Computed values

transition-state theory on r2SCAN+rVV10 predicts that tetrakis(dimethylamido)hafnium adsorbed on a full inhibitor layer of acetylacetone (enol) (bound by Hacac → C5H7O2* + ½ H2; 2.7 per nm²) on clean (110) facet of W (simulation cell cross-section 1.48 nm²) (remark: not checked against measurements; with estimated vibrations) has a k<sub>B</sub> T² d ln k<sub>des</sub>/dT for molecular desorption at 250 °C of 0.67 eV, a log10 of the frequency factor for molecular desorption in s⁻¹ at 250 °C of 19.1, a log10 of the molecular desorption rate constant in s⁻¹ at 150 °C of 11.1 and a log10 of the molecular desorption rate constant in s⁻¹ at 250 °C of 12.6.
transition-state theory on optB88-vdW//r2SCAN+rVV10 predicts that MoCl5 adsorbed on a full inhibitor layer of acetic acid (bound by AcOH + NH2* → C2H3O2* + NH3; 4.3 per nm²), less one molecule per cell, on a-Si<sub>3</sub>N<sub>4</sub> slab terminated by NH<sub>2</sub> (4.3 nm⁻²) and NH (4.3 nm⁻²) (simulation cell cross-section 1.16 nm²) (remark: not checked against measurements; one patch of a glass that a learned potential made; the slab has a lower form; with estimated vibrations) has a k<sub>B</sub> T² d ln k<sub>des</sub>/dT for molecular desorption at 400 °C of 1.36 eV, a log10 of the molecular desorption rate constant in s⁻¹ at 250 °C of 6.0, a log10 of the molecular desorption rate constant in s⁻¹ at 400 °C of 8.9 and a log10 of the molecular desorption rate constant in s⁻¹ at 550 °C of 10.8.
transition-state theory on r2SCAN+rVV10 predicts that acetylacetone (enol) adsorbed on clean C54-TiSi<sub>2</sub>(001) surface (simulation cell cross-section 1.57 nm²) (remark: not checked against measurements; the slab has a lower form) has a k<sub>B</sub> T² d ln k<sub>des</sub>/dT for molecular desorption at 250 °C of 2.37 eV, a log10 of the frequency factor for molecular desorption in s⁻¹ at 250 °C of 18.8, a log10 of the molecular desorption rate constant in s⁻¹ at 150 °C of -9.5, a log10 of the molecular desorption rate constant in s⁻¹ at 250 °C of -4.0, a log10 of the molecular desorption rate constant in s⁻¹ at 350 °C of -0.4 and a log10 of the molecular desorption rate constant in s⁻¹ at 450 °C of 2.2.
transition-state theory on HSE06-D3(BJ)//r2SCAN+rVV10 predicts that hexanethiol adsorbed on methylated amorphous SiO<sub>2</sub> with 2.8 × 10¹⁴ Si-CH<sub>3</sub>/cm² and 1.4 × 10¹⁴ OH/cm² (SiOCH model) (simulation cell cross-section 1.45 nm²) (remark: not checked against measurements; one patch of a glass that a learned potential made; the slab may have a lower form) has a k<sub>B</sub> T² d ln k<sub>des</sub>/dT for molecular desorption at 250 °C of 0.87 eV, a log10 of the molecular desorption rate constant in s⁻¹ at 150 °C of 7.3, a log10 of the molecular desorption rate constant in s⁻¹ at 250 °C of 9.3, a log10 of the molecular desorption rate constant in s⁻¹ at 350 °C of 10.6 and a log10 of the molecular desorption rate constant in s⁻¹ at 450 °C of 11.6.
transition-state theory on ωB97M-V//r2SCAN+rVV10 gives (2,4-dimethylpentadienyl)(ethylcyclopentadienyl)ruthenium adsorbed on amorphous Ta<sub>2</sub>O<sub>5</sub> with 4.7×10¹⁴ OH/cm² (simulation cell cross-section 1.27 nm²) (remark: not checked against measurements; one patch of a glass that a learned potential made; the slab has a lower form) a k<sub>B</sub> T² d ln k<sub>des</sub>/dT for molecular desorption at 250 °C of 1.44 eV, a log10 of the molecular desorption rate constant in s⁻¹ at 150 °C of 1.5, a log10 of the molecular desorption rate constant in s⁻¹ at 250 °C of 4.9, a log10 of the molecular desorption rate constant in s⁻¹ at 350 °C of 7.1 and a log10 of the molecular desorption rate constant in s⁻¹ at 450 °C of 8.7.
transition-state theory on optB88-vdW//r2SCAN+rVV10 gives HfCl4 adsorbed on a full inhibitor layer of aniline (bound by aniline → C6H6N* + ½ H2; 4.3 per nm²), less one molecule per cell, on bare NiAl(110) slab (simulation cell cross-section 0.92 nm²) (remark: not checked against measurements; with estimated vibrations) a k<sub>B</sub> T² d ln k<sub>des</sub>/dT for molecular desorption at 250 °C of 0.67 eV, a log10 of the molecular desorption rate constant in s⁻¹ at 150 °C of 8.4, a log10 of the molecular desorption rate constant in s⁻¹ at 250 °C of 9.9 and a log10 of the molecular desorption rate constant in s⁻¹ at 350 °C of 10.9.
transition-state theory on HSE06-D3(BJ)//r2SCAN+rVV10 gives bis(ethylcyclopentadienyl)ruthenium adsorbed on wz-CoO(0001) with 5.7 bridging OH nm⁻², as a model of the native oxide on cobalt (simulation cell cross-section 1.40 nm²) (remark: not checked against measurements) a k<sub>B</sub> T² d ln k<sub>des</sub>/dT for molecular desorption at 250 °C of 0.90 eV, a log10 of the molecular desorption rate constant in s⁻¹ at 150 °C of 6.7, a log10 of the molecular desorption rate constant in s⁻¹ at 250 °C of 8.8, a log10 of the molecular desorption rate constant in s⁻¹ at 350 °C of 10.2 and a log10 of the molecular desorption rate constant in s⁻¹ at 450 °C of 11.1.
transition-state theory on rev-vdW-DF2//r2SCAN+rVV10 gives tetrakis(dimethylamido)molybdenum adsorbed on a full inhibitor layer of acetylacetone (enol) (bound by Hacac → C5H7O2* + ½ H2; 3.3 per nm²), less one molecule per cell, on clean (110) facet of Mo (simulation cell cross-section 1.54 nm²) (remark: not checked against measurements; with estimated vibrations) a k<sub>B</sub> T² d ln k<sub>des</sub>/dT for molecular desorption at 250 °C of 0.72 eV, a log10 of the molecular desorption rate constant in s⁻¹ at 150 °C of 10.1, a log10 of the molecular desorption rate constant in s⁻¹ at 250 °C of 11.8 and a log10 of the molecular desorption rate constant in s⁻¹ at 350 °C of 12.8.
transition-state theory on r2SCAN+rVV10 predicts that butanethiol adsorbed on dimerized Si(100)-(2×1) slab bearing one NH<sub>2</sub> per dimer along one side of the row and one H per dimer along the other (simulation cell cross-section 1.18 nm²) (remark: not checked against measurements) has a k<sub>B</sub> T² d ln k<sub>des</sub>/dT for molecular desorption at 250 °C of 0.43 eV, a log10 of the frequency factor for molecular desorption in s⁻¹ at 250 °C of 16.5, a log10 of the molecular desorption rate constant in s⁻¹ at 150 °C of 11.4, a log10 of the molecular desorption rate constant in s⁻¹ at 250 °C of 12.4 and a log10 of the molecular desorption rate constant in s⁻¹ at 350 °C of 13.1.
transition-state theory on r2SCAN+rVV10 predicts that WF6 adsorbed on a full inhibitor layer of acetic acid (bound by AcOH + OH* → C2H3O2* + H2O; 5.4 per nm²), less one molecule per cell, on amorphous Al<sub>2</sub>O<sub>3</sub> with 7.2×10¹⁴ OH/cm² (simulation cell cross-section 1.11 nm²) (remark: not checked against measurements; one patch of a glass that a learned potential made; the reference layer relaxed to a lower form; the slab has a lower form; with estimated vibrations) has a k<sub>B</sub> T² d ln k<sub>des</sub>/dT for molecular desorption at 400 °C of 0.41 eV, a log10 of the frequency factor for molecular desorption in s⁻¹ at 400 °C of 15.5, a log10 of the molecular desorption rate constant in s⁻¹ at 250 °C of 11.5, a log10 of the molecular desorption rate constant in s⁻¹ at 400 °C of 12.4 and a log10 of the molecular desorption rate constant in s⁻¹ at 550 °C of 13.0.
transition-state theory on optB88-vdW//r2SCAN+rVV10 predicts that tricarbonyl(trimethylenemethane)ruthenium adsorbed on amorphous TiO<sub>2</sub> with 4.1×10¹⁴ OH/cm² (simulation cell cross-section 1.46 nm²) (remark: not checked against measurements; one patch of a glass that a learned potential made) has a k<sub>B</sub> T² d ln k<sub>des</sub>/dT for molecular desorption at 250 °C of 0.87 eV, a log10 of the molecular desorption rate constant in s⁻¹ at 150 °C of 6.8, a log10 of the molecular desorption rate constant in s⁻¹ at 250 °C of 8.8, a log10 of the molecular desorption rate constant in s⁻¹ at 350 °C of 10.1 and a log10 of the molecular desorption rate constant in s⁻¹ at 450 °C of 11.1.
transition-state theory on HSE06-D3(BJ)//r2SCAN+rVV10 predicts that bis(ethylcyclopentadienyl)ruthenium adsorbed on a full inhibitor layer of acetylacetone (enol) (bound by Hacac + OH* → C5H7O2* + H2O; 2.8 per nm²), less one molecule per cell, on Cu<sub>2</sub>O(100) slab with 5.6 bridge-bonded OH per nm² (native Cu oxide model) (simulation cell cross-section 1.43 nm²) (remark: not checked against measurements; with estimated vibrations) has a k<sub>B</sub> T² d ln k<sub>des</sub>/dT for molecular desorption at 250 °C of 0.93 eV, a log10 of the molecular desorption rate constant in s⁻¹ at 150 °C of 7.2, a log10 of the molecular desorption rate constant in s⁻¹ at 250 °C of 9.3 and a log10 of the molecular desorption rate constant in s⁻¹ at 350 °C of 10.7.